First-principles data

compound, space group, case, method, remark, result
the reaction cyclo[CH(CH2CH3)CH2CH2CH2CH2CH2]* → cyclo[C(CH2CH3)CH2CH2CH2CH2CH2]* + H* on Mo(321), -, -, rev-vdW-DF2, not checked against measurements, reaction energy with each species adsorbed separately -0.47 eV
"substrate-free Hf0.5Zr0.5O2 film 8 cation layers thick, cut parallel to the (112) plane of the tetragonal P42/nmc crystal", -, "hkl for a 3.6 × 3.6 × 5.2 Å cell, Hf/Zr planes alternating, +3 O (peroxide) per face per 37 Å²", r2SCAN+rVV10, the same calculation in HSE06 missed its lab check; it may have no barrier to the lower form; only metastable; the k-mesh can miss a band edge, "depth of the bulk valence band maximum below the higher of the two surface vacuum levels 8.86 eV; IP (bulk VBM, lower-vacuum-level side) 8.61 eV"
3C-SiC, F-43m, "vacancy on C's site, charge +2, no free-carrier scattering, 1e20 defects/cm³", r2SCAN + T-matrix and Boltzmann transport, this method missed its lab check on dopants that give free carriers; the defect's scattering is probably a little low; may not be converged in the phonon mesh; a lower structure may have been missed; this charge state may not be the stable one, lattice thermal conductivity κL at room temperature for a boundary mean free path of 20 nm 29.0 W/(m K); lattice thermal conductivity κL at room temperature for a boundary mean free path of 100 nm 60.1 W/(m K); lattice thermal conductivity κL at room temperature for a boundary mean free path of 1000 nm 102 W/(m K)
zinc-blende GaAs, F-43m, "N on As's site next to a vacancy of As, charge 0, spin 1/2, about C1 symmetry, nucleus: N with 4 Ga at 2.04 to 2.07 Å, part of the defect, 2.07 Å from the atom with the most spin", DFT-HSE06, this charge is never the stable one, p contribution to the site's PAW-sphere spin magnetisation 0.045 electrons